{"compound": "Y5RuSi2", "space_group": "Pbam", "method": "r2SCAN meta-GGA", "Fermi-level density of states [per eV per atom]": 0.71}
{"compound": "ZrPd12Bi3", "space_group": "P4/mmm", "method": "r2SCAN meta-GGA", "Fermi-level density of states [per eV per atom]": 0.71}
{"compound": "Ca2NiIrZn", "space_group": "Imm2", "method": "r2SCAN meta-GGA", "Fermi-level density of states [per eV per atom]": 0.39}
{"compound": "Sr2IrPt3Sn4", "space_group": "P-4m2", "method": "r2SCAN meta-GGA", "Fermi-level density of states [per eV per atom]": 0.50}
{"compound": "Rb4KF6", "space_group": "R-3c", "method": "r2SCAN meta-GGA", "Fermi-level density of states [per eV per atom]": 1.07}
{"compound": "Ti3ZnGa2", "space_group": "P4/mmm", "method": "r2SCAN meta-GGA", "Fermi-level density of states [per eV per atom]": 0.45}
{"compound": "Sr2MgOsO6", "space_group": "I4/m", "method": "r2SCAN meta-GGA", "Fermi-level density of states [per eV per atom]": 0.34}
{"compound": "Cu2Au7Ga2", "space_group": "C2/m", "method": "r2SCAN meta-GGA", "Fermi-level density of states [per eV per atom]": 0.32}